DFT results

Crystal	Space group	Functional	Colour CIELAB (L*)	Colour CIELAB (a*)	Colour CIELAB (b*)	Colour CIELAB (C*)
Ti5Sn2P2	Cmce	DFT-r2SCAN	75	1	3	3